Computed values

an isolated pair of neutral Mo and In atoms, lowest electronic state found, relative to the separate atoms; scalar-relativistic LDA (remark: not checked against measurements); energy relative to the separated atoms at R = 0.35 Å 8177.8 eV; energy relative to the separated atoms at R = 0.4 Å 5604.2 eV; energy relative to the separated atoms at R = 0.45 Å 3994.2 eV; energy relative to the separated atoms at R = 0.5 Å 2952.4 eV; energy relative to the separated atoms at R = 0.6 Å 1695.2 eV; energy relative to the separated atoms at R = 0.7 Å 989.7 eV
the reaction AlBrCl3* → AlCl3* + Br* on Al-terminated γ-TiAl(110); RPBE//rev-vdW-DF2 (remark: this method puts whole depositions too far uphill); reaction energy relative to isolated adsorbed species, without coadsorbate interactions -0.45 eV